DFT results

Mn2Ni2W2O9 (P-3c1) / PBE+U / volume: 11.5 Å³ per atom
CuBeAs (P6_3/mmc, #194) / GGA-PBEsol / formation energy: 0.25 eV per atom
SnGe7S8 (Cm, #8) / rVV10 (remark: without LO-TO splitting) / highest zone-center phonon: 305 cm⁻¹
WTi3Si2Ge2 (Pm, #6), -1.2% biaxial strain parallel to (001) / PET-OMat-S (machine-learned potential) / volume: 15.3 Å³ per atom
molybdic anhydride (Pna2_1, #33) / LDA / longest distance from Mo to its first shell of neighbours: 2.139 Å
Na2NdBiSb (P4/nmm, #129) / PET-OMat-S (machine-learned potential) / formation energy: -0.34 eV per atom
Sn3SSe2 (P-3m1, #164) / vdW-DF-C09 (remark: without LO-TO splitting) / highest zone-center phonon: 205 cm⁻¹
NbAl2 (P6_422, #181), P = 4.5 GPa / GGA-PBE / lattice constant a: 4.954 Å / lattice constant c: 6.943 Å / density: 4.959 g/cm³ / mean distance to the nearest neighbour: 2.708 Å / mean distance from the Al site to its 10 nearest neighbours: 2.807 Å